| compound | symmetry | case | theory | remark | result |
|---|---|---|---|---|---|
| reaction SiHClBr(g) + e⁻ → SiClBr⁺(g) + H⁻(g) + e⁻ | - | - | ωB97M-V//ωB97X-D3(BJ) | not checked against measurements | thermochemical threshold energy at 0 K 10.54 eV |
| amorphous phase of InGaZnO4 (270 K/ps quench) | - | Zn atom (bonded to 5 O; 3.71 Å from the defect) at an O vacancy (charge +2; the missing O was bonded to 1 In, 1 Ga and 1 Zn; nearest metals Ga at 1.7 Å, Zn at 2.4 Å, In at 2.9 Å, Zn at 3.1 Å and In at 3.6 Å) | r2SCAN | such values missed their lab check; a learned potential made the glass; the structure isn't a minimum in HSE06 | quadrupole coupling C_Q of ⁶⁷Zn 7.5 MHz; field-gradient asymmetry η 0.84 |
| oxygen vacancy near the a-HfO2/a-InGa3Zn2O8 interface | - | 5.5 Å into the amorphous HfO2 from interface 2, total charge 0, reaction: the O vacancy + H2 → 2 H on its cations | r2SCAN+rVV10 | one path at one site in one model; the H2 is bound to the site; may include a change elsewhere in the stack; more than one step, with one saddle converged; a lower spin state wasn't relaxed; not checked against measurements | energy of the transition state relative to the neutral site alone and H2 in the gas 0.81 eV |
| amorphous Si3N4 with surface densities of 4.3 NH2 and 4.3 NH per nm² | - | reaction N-[C2H6ClSi]* + Hf(NMe2)4 → N-Hf(NMe2)3* + [C2H6ClSi]NMe2 (Hf(NMe2)4 = tetrakis(dimethylamido)hafnium) at a full inhibitor layer of dichlorodimethylsilane (bound by SiMe2Cl2 + H* → SiC2H6Cl* + HCl; 2.6 per nm²), less one molecule per cell,, 10 Pa gas pressure, 1.16 nm² cell | transition-state theory on optB88-vdW//r2SCAN+rVV10 | not checked against measurements; a higher saddle may lie on the way; an unconfirmed saddle; its edge-sharing tetrahedra may be unusually reactive; one patch of a glass that a learned potential made; the slab has a lower form; with estimated vibrations | log10 of the rate constant of the reaction from the adsorbed state in s⁻¹ (250 °C) -20.0 |
| Cu4Nb5Si4 | I4/m | r2SCAN lattice parameters and atomic positions | PBEsol + Boltzmann transport with a constant mean free path | the same calculation in r2SCAN missed its lab check | ordinary weak-field Hall coefficient at 295 K (negative if electron-like) (field along a) 0.949 ×10⁻¹⁰ m³/C; ordinary weak-field Hall coefficient at 295 K (negative if electron-like) (field along c) -8.10 ×10⁻¹⁰ m³/C; ordinary weak-field Hall coefficient at 295 K (negative if electron-like) (averaged over directions) -2.07 ×10⁻¹⁰ m³/C |
| gas-phase dissociative electron attachment e⁻ + MoCl3(NEtMe) → MoCl2(NEtMe) + Cl⁻ | - | - | r2SCAN-D4//ωB97X-D3(BJ) | not checked against measurements | thermochemical threshold energy at 0 K 0.05 eV |
| amorphous In-Ga-Zn oxide (In:Ga:Zn = 1:3:6) | - | Zn atom (bonded to 4 O; to 5 O without the defect; 3.60 Å from the defect) at interstitial H (charge -1; as a hydroxyl; nearest metals Zn at 2.4 Å, Zn at 2.7 Å, In at 2.7 Å, In at 2.7 Å and In at 2.8 Å) | LAK on r2SCAN geometries | such values missed their lab check; a learned potential made the glass; metals trap two of the electrons, and in HSE06 such forms are almost never as stable as charge +1; includes a lasting rearrangement of the glass | quadrupole coupling C_Q of ⁶⁷Zn 56.1 MHz |
| the reaction Ni(PF3)* → Ni* + PF3* on Si-terminated NiSi2(111) | - | - | harmonic transition-state theory on rev-vdW-DF2 | this method missed its lab check on barriers | log10 of the forward rate constant in s⁻¹ (200 °C) 1.4; log10 of the forward rate constant in s⁻¹ (300 °C) 3.5; log10 of the forward rate constant in s⁻¹ (400 °C) 5.1; log10 of the backward rate constant in s⁻¹ (300 °C, per site at unit coverages) 11.7 |
| zinc-blende InP | - | H_i-O_P associate, charge +2, atom: In with 1 O at 2.29 Å and 3 P at 2.53 to 2.56 Å, 2.3 Å from the defect | PBEsol ΔSCF on r2SCAN geometries | such values missed their lab check, which had only other elements; one k-point can split like atoms by about 0.3 eV | core-level In 3d binding-energy shift (relative to the perfect crystal) 0.75 eV |
| Ni2ZrSi2 | I4/mmm | r2SCAN lattice parameters and atomic positions | r2SCAN + Boltzmann transport with a constant relaxation time | this method missed its lab check on Hall coefficients for a constant mean free path | ordinary weak-field Hall coefficient at 295 K (negative if electron-like) (field along a) 1.46 ×10⁻¹⁰ m³/C; ordinary weak-field Hall coefficient at 295 K (negative if electron-like) (field along c) 0.290 ×10⁻¹⁰ m³/C; ordinary weak-field Hall coefficient at 295 K (negative if electron-like) (averaged over directions) 1.07 ×10⁻¹⁰ m³/C |
| O at the Σ9 symmetric tilt GB in fcc Cu with boundary plane (221) and tilt axis [1-10] | - | interstitially segregated, 5.21 solute atoms per square nanometre | r2SCAN + Landauer transport | this method missed its lab check on pure metals' clean boundaries | specific resistance added to the clean boundary's 0.561 fΩ m²; specific resistance 0.809 fΩ m²; mean electron reflection probability 48.0 %; Landauer conductance per area 0.5929 ×10¹⁵ S/m² |
| HfO2(-111) (monoclinic, clean surface) | - | Hf atom (in Cl3Hf; bonded to 3 Cl, and to 2 O of the surface) of the adsorbed product of the step HfCl4 → HfCl3* + Cl*, adsorbed at a surface density of 0.76 × 10¹⁴ per cm² | r2SCAN+rVV10 | the product may have lower forms | shortest bond length Hf-Cl 2.31 Å; longest bond length Hf-Cl 2.53 Å; shortest bond length Hf-O (to the surface) 1.95 Å; longest bond length Hf-O (to the surface) 2.04 Å; height above the adsorbate-free surface's top heavy atom 1.3 Å |
| amorphous In-Ga-Zn oxide (In:Ga:Zn = 3:1:2) | - | O atom (bonded to 3 In and 1 Zn; 3.18 Å from the defect) at interstitial H (charge -1; as H on metal; nearest metals In at 1.8 Å, In at 2.0 Å, In at 2.8 Å, In at 3.0 Å and In at 3.4 Å) | LAK on r2SCAN geometries | such values missed their lab check; a learned potential made the glass; usually not the lowest form at this charge; includes a lasting rearrangement of the glass | quadrupole coupling C_Q of ¹⁷O -3.35 MHz |
| fluorinated α-Al2O3(0001), with 15.3 bridging F per nm² | - | etch step *AlF3 + *O + HF(g) + H2O(g) → *AlF3-F + *O-H + H2O(g) (HF splitting its H-F bond over AlF3 and O, with H2O as the proton's relay), 1.37 nm² slab model | RPBE//r2SCAN+rVV10 | not checked against measurements | co-adsorption energy of both molecules before reaction (negative if bound) -0.21 eV |
| aqueous [Cu(C2H4N4)(OH)] | - | linear, singlet, ligand bound by 1 ring N, protonated at ring N; ligand, in any protonation state: 3-amino-1,2,4-triazole | ωB97M-V/SMD//B3LYP-D4 with 12 explicit outer waters | - | total intrinsic atomic orbital charge on the outer waters -0.14 e |
| bixbyite In2O3 | Ia-3 | V_In-Ga_In associate, in the lowest-lying minimum on its diffusion path | r2SCAN | a rival form or path lies close; an unsure charge correction; not checked against measurements | relaxation volume (charge -3, Fermi level at the valence band top) -2.3 Å³; relaxation volume (charge -3, Fermi level at the conduction band bottom) -18.6 Å³ |
| reaction 2 RuCl4(g) + 7 SiH4(g) → Ru2Si3(s) + 4 SiCl2(g) + 14 H2(g) | - | - | optB88-vdW//rev-vdW-DF2 | this method missed its lab check, putting depositions too far uphill | electronic reaction energy -7.39 eV; reaction free energy with each gas at 1 bar (200 °C) -12.85 eV; reaction free energy with each gas at 1 bar (300 °C) -13.87 eV; reaction free energy with each gas at 1 bar (400 °C) -14.91 eV |
| O vacancy with added S near the amorphous Al2O3/amorphous InGaZnO4 interface | - | 0.6 Å deep in a-Al2O3, measured from interface 1 | HSE06 | one site in one model | net spin moment (charge state +2) 0.00 μB; length of the S atom's shortest bond, to O (charge state +2) 1.727 Å; intrinsic atomic orbital (IAO) charge of the S atom (charge state +2) 0.14 e |
| *CH3NHCCH2 → *CH2CNHCH2 + *H on the Co/Si-terminated CoSi(100) facet | - | - | harmonic transition-state theory on optB88-vdW//rev-vdW-DF2 | the same calculation in rev-vdW-DF2 missed its lab check on barriers | log10 of the forward rate constant in s⁻¹ (200 °C) 3.0; log10 of the forward rate constant in s⁻¹ (300 °C) 4.6; log10 of the forward rate constant in s⁻¹ (400 °C) 5.8; log10 of the backward rate constant in s⁻¹ (300 °C, per site at unit coverages) 7.8 |
| gas-phase reaction WCl4(OiPr)2 → WCl4(OiPr) + OiPr | - | - | r2SCAN-D4//PBE0-D3(BJ) | not checked against measurements | bond dissociation enthalpy at 298 K 302.9 kJ/mol |
| the gas-phase ion-pair formation e⁻ + SiClBr2I → SiClBrI⁺ + Br⁻ + e⁻ | - | - | PBE0-D3(BJ)//ωB97X-D3(BJ) | not checked against measurements | thermochemical threshold energy at 0 K 8.01 eV |
| MoOCl2 adsorbate on Mo3Si(110), Si-terminated | - | - | detailed balance with unit sticking on rev-vdW-DF2 | this method missed its lab check on binding energies; some starts fell apart, so it may be short-lived | log10 of the desorption rate constant in s⁻¹ (200 °C) -21.4; log10 of the desorption rate constant in s⁻¹ (300 °C) -14.4; log10 of the desorption rate constant in s⁻¹ (400 °C) -9.5 |
| unpassivated silicon (100) in the p(2×2) tilted-dimer structure | - | surface Si atom (bonded to 3 Si, and to Si of the adsorbate; 0.3 Å below the adsorbate-free surface's top heavy atom) beside reacted SiH(NMe2)3 (split into C4H13N2Si (on Si) and C2H6N (on Si)), adsorbed at a surface density of 0.85 × 10¹⁴ per cm² | r2SCAN ΔSCF on r2SCAN+rVV10 geometries | its lab check passed, but had no case like this; other products may be lower | core-level Si 2p3/2 binding energy (from the vacuum level of the adsorbate-free surface, calibrated to one measured line) 104.46 eV; core-level Si 2p3/2 binding-energy shift (relative to the substrate's own line) 0.21 eV; initial-state part of the Si 2p3/2 shift (relative to the substrate's own line) 0.13 eV; final-state (screening) part of the Si 2p3/2 shift (relative to the substrate's own line) 0.08 eV |
| single Fe atom on free-standing graphene with a divacancy whose rim is decorated with one H on each of its 4 atoms | - | - | RPBE on r2SCAN+rVV10 geometries | the same calculation in r2SCAN+rVV10 missed its lab check | binding energy (at its deepest site, against the free atom, positive if bound) 0.88 eV; energy relative to the free atom (at the transition state for passing through) -0.26 eV; energy relative to an adatom on the pristine sheet (at its deepest site) -0.91 eV; energy relative to an adatom on the pristine sheet (at the transition state for passing through) -0.29 eV |